DFT results

According to r2SCAN+rVV10, I2MgO2Pb (Pmm2) has an electronic density of states near the Fermi level (within about 0.2 eV) of 0.444 states/eV per atom.

At the DFT (r2SCAN) level, Ag4InMg3 (R-3m) shows an electronic density of states near the Fermi level (within about 0.2 eV) of 0.240 states/eV per atom.

According to DFT (PBEsol), C40 Al2W has an electronic density of states near the Fermi level (within about 0.2 eV) of 0.736 states/eV per atom.

According to AM05, Sr2ZrRuO6 (P4/mmm) (remark: not the ground state; doubtful) has an electronic density of states near the Fermi level (within about 0.2 eV) of 0.399 states/eV per atom and a largest on-site spin moment of 0.765 μ_B.

According to DFT (PBEsol), GeSiSn (C2/m) (ε_biax = +1% in the (001) plane) has an electronic density of states near the Fermi level (within about 0.2 eV) of 0.083 states/eV per atom, a strain energy of 1.709 meV atom⁻¹ and a mean in-plane stress σ∥ (positive = tensile) of 1.170 GPa.

According to DFT-LDA, TiAlN2 (P3m1) has an electronic density of states near the Fermi level (within about 0.2 eV) of 0.215 states/eV per atom.

According to DFT (PBE), BiAlO3 (Pmm2) (at 3 GPa) (remark: doubtful) has an electronic density of states near the Fermi level (within about 0.2 eV) of 0.138 states/eV per atom.

At the PBEsol+D3(BJ) level, Hg2AsI (R3m) shows an electronic density of states near the Fermi level (within about 0.2 eV) of 0.093 states/eV per atom.

At the DFT-LDA level, ordered PbSi1.5Ge0.5C2 (P3m1) (ε_biax = +1.5% in the (0001) plane) shows an electronic density of states near the Fermi level (within about 0.2 eV) of 0.164 states/eV per atom.

According to RPBE, a sheet of PbSTe (on the lattice of SnSTe) has an electronic density of states near the Fermi level (within about 0.2 eV) of 1.149 states/eV per atom.

According to DFT-LDA, AsGa3Sb2 (P3m1) (ε_biax = +3% in the (0001) plane) has an electronic density of states near the Fermi level (within about 0.2 eV) of 0.046 states/eV per atom, a strain energy of 17.60 meV atom⁻¹ and a mean in-plane stress σ∥ (positive = tensile) of 3.550 GPa.

At the SCAN level, NbRh (Pmma) (applied [010]–[100] shear of +3%) shows an electronic density of states near the Fermi level (within about 0.2 eV) of 0.890 states/eV per atom and an avg. Fermi velocity vF of 4.259 10⁵ m/s.

According to optB88-vdW, CoPd2NiGe4 (Pm) (-0.75% uniaxial strain along [001]) has an electronic density of states near the Fermi level (within about 0.2 eV) of 0.318 states/eV per atom.

At the DFT (PBEsol) level, ordered Zr0.4Ti0.6N (C2/m) (under uniaxial strain of +2% in the [001] direction) shows an electronic density of states near the Fermi level (within about 0.2 eV) of 0.402 states/eV per atom, a strain energy of 4.602 meV atom⁻¹ and a uniaxial stress (tension positive) of 7.205 GPa.

At the optB88-vdW level, NiAs-type CrTe (under uniaxial strain of +2% in the [11-20] direction) shows an electronic density of states near the Fermi level (within about 0.2 eV) of 0.506 states/eV per atom, an avg. Fermi velocity vF of 3.676 10⁵ m/s, a spin polarization near EF of 52.29 % and a largest on-site spin moment of 3.674 μ_B. In the lab, unstrained CrTe (NiAs type, P63/mmc) shows an ordered moment of 2.45 μB (for Cr).

According to DFT (r2SCAN), ordered W0.4Mo0.6 (C2/m) (under uniaxial strain of +1.5% in the [100] direction) has an electronic density of states near the Fermi level (within about 0.2 eV) of 0.506 states/eV per atom, a strain energy of 4.066 meV atom⁻¹ and a uniaxial stress (tension positive) of 5.695 GPa.

At the DFT-LDA level, B2FeNi (Pmn21) (under uniaxial strain of -0.75% in the [100] direction) (remark: doubtful) shows an electronic density of states near the Fermi level (within about 0.2 eV) of 0.457 states/eV per atom.

According to DFT-LDA, BaAu5 (P6/mmm) (+4.5% uniaxial strain along [1-100]) (remark: doubtful: the k-mesh, or the interpolation on it, may be too coarse) has an electronic density of states near the Fermi level (within about 0.2 eV) of 0.434 states/eV per atom.

At the SCAN level, VFe2Si (Fm-3m) (on the lattice of MnFe2Si) shows an electronic density of states near the Fermi level (within about 0.2 eV) of 0.765 states/eV per atom, an avg. Fermi velocity vF of 1.694 10⁵ m/s, a spin polarization near EF of 88.23 % and a largest on-site spin moment of 0.634 μ_B.

According to DFT (PBEsol), a sheet of HfSnS2Se2 has an electronic density of states near the Fermi level (within about 0.2 eV) of 0.174 states/eV per atom.

At the WC level, Co2NiSi6 (I4/mmm) (+2% [110] uniaxial strain, lateral dimensions fixed) shows an electronic density of states near the Fermi level (within about 0.2 eV) of 0.263 states/eV per atom.

According to DFT-LDA, RuCoAl2 (P4/mmm) (+2% uniaxial strain along [110]) has an electronic density of states near the Fermi level (within about 0.2 eV) of 0.582 states/eV per atom and an avg. Fermi velocity vF of 4.111 10⁵ m/s.

According to DFT (PBE), O4TiW (I-4m2) has an electronic density of states near the Fermi level (within about 0.2 eV) of 0.344 states/eV per atom.

At the RPBE level, TaWMo2 (Cmm2) shows an electronic density of states near the Fermi level (within about 0.2 eV) of 0.428 states/eV per atom and an avg. Fermi velocity vF of 7.090 10⁵ m/s.

At the DFT (PBE) level, CoNiGeSi (P21/m) (+0.75% uniaxial strain along [001]) shows an electronic density of states near the Fermi level (within about 0.2 eV) of 0.417 states/eV per atom.

According to DFT (PBEsol), In2Ni3Pd (P-6m2) (ε_biax = -1.5% in the (0001) plane) has an electronic density of states near the Fermi level (within about 0.2 eV) of 0.829 states/eV per atom, a strain energy of 6.857 meV atom⁻¹ and a mean in-plane stress σ∥ (positive = tensile) of -4.641 GPa.

At the DFT (PBEsol) level, In2TeSe (P4/mmm) (at 6 GPa) (remark: doubtful: the k-mesh, or the interpolation on it, may be too coarse) shows an electronic density of states near the Fermi level (within about 0.2 eV) of 0.476 states/eV per atom and an avg. Fermi velocity vF of 7.458 10⁵ m/s.

At the DFT (PBE) level, A7 Sb (at 6 gigapascals) (remark: doubtful) shows an electronic density of states near the Fermi level (within about 0.2 eV) of 0.152 states/eV per atom.

At the DFT (PBE) level, HfNi5 (F-43m) (at 10 gigapascals) shows an electronic density of states near the Fermi level (within about 0.2 eV) of 1.071 states/eV per atom, a spin polarization near EF of -13.38 % and a largest on-site spin moment of 0.174 μ_B.

According to LAK, LaNiO4Sc (I4mm) has an electronic density of states near the Fermi level (within about 0.2 eV) of 0.103 states/eV per atom, a spin polarization near EF of -19.07 % and a largest on-site spin moment of 1.597 μ_B.

At the SCAN level, PtHgSeTe (P4/mmm) shows an electronic density of states near the Fermi level (within about 0.2 eV) of 0.486 states/eV per atom and an avg. Fermi velocity vF of 9.355 10⁵ m/s.

According to DFT (PBEsol), CoNO2Sr (P4/mmm) (under uniaxial strain of +1.6% in the [110] direction) has an electronic density of states near the Fermi level (within about 0.2 eV) of 0.737 states/eV per atom, a strain energy of 1.783 meV atom⁻¹ and a uniaxial stress (tension positive) of 3.526 GPa.